Computed values

Formula	Symmetry	Method	Remark	Formation energy per atom [eV atom⁻¹]
SrAu₅	P6/mmm, hexagonal	DFT-PBEsol	-	-0.44
Sr₂LaNbO₆	I4/m, tetragonal	SevenNet-l3i5 (machine-learned potential)	-	-2.95
HfTa2S4Se2	P-3m1	rVV10	-	-1.16
double perovskite Ba₂ScTaO₆	Fm-3m, cubic	WC	doubtful: it includes the strain energy of another functional's geometry	-3.28
CaAl₄As₄Se	R3m, rhombohedral	r2SCAN+D3(BJ)	doubtful: it includes the strain energy of another functional's geometry	-0.81
VGaF₆	R-3, rhombohedral	DFT-PBEsol	-	-2.71
VPdAl₂	P4/mmm, tetragonal	vdW-DF2	-	-0.44
MgAuCu₂	I-4m2, tetragonal	DFT-PBEsol	-	-0.21
NiPTe	P3m1	DFT (LDA)	-	-0.20
CaMg₂Ag₃	P4/mmm, tetragonal	PET-OMat-S (machine-learned potential)	-	-0.25
ScBiO₃	Cc, monoclinic	DFT (LDA)	doubtful: it includes the strain energy of another functional's geometry	-2.68
Ca₄PdZn	P4/mmm, tetragonal	DFT (LDA)	-	-0.32
BaPdAlGa	R3m, rhombohedral	DFT-r2SCAN	-	-0.59
Zn₂In	Pmmn, orthorhombic	r2SCAN+rVV10	doubtful: it includes the strain energy of another functional's geometry	0.14
TiZrNi	I4mm, tetragonal	r2SCAN+rVV10	-	-0.24
TiWC	Cm, monoclinic	LAK	-	-0.47
Ti₂CuB₂	Cmmm, orthorhombic	TM	doubtful: it includes the strain energy of another functional's geometry	-0.72
Na₂YKI₅Br	P1, triclinic	DFT (LDA)	doubtful: it includes the strain energy of another functional's geometry	-1.71
In3Al2As2P3	Imm2	DFT-PBEsol	-	-0.31
CuInSn	P63mc	r2SCAN+rVV10	-	0.05
Ga₈As₇Sb	P-4m2, tetragonal	PET-OMat-S+D3(BJ) (machine-learned potential)	-	-0.25
NaAsTe₂	R3m, rhombohedral	DFT-PBEsol	-	-0.33
In₄S₄TeSe	Imm2, orthorhombic	DFT-PBEsol	-	-0.48
Y₃PdHg₂	P-3m1, trigonal	DFT-PBEsol	-	-0.68
FeNiCo₂Ge₈	Immm, orthorhombic	DFT-PBEsol	-	-0.10
MgTiIrIn	F-43m	DFT (LDA)	-	-0.44
TiNbGeC	P-6m2, hexagonal	DFT-HSE06	-	-0.79
LaPtGe₂Sn	I4mm, tetragonal	PET-OMat-S (machine-learned potential)	-	-0.68
Co₃RuGeSi₃	R3, rhombohedral	DFT-HSE06	doubtful	-0.47
anti-CdI2-type Ti₂O	-	MS-B86bl	-	-1.76
ZnTiF₆	Fm-3m, cubic	DFT-PBEsol	-	-3.01
TiW₆Ga	Amm2, orthorhombic	PET-OMat-S (machine-learned potential)	-	0.02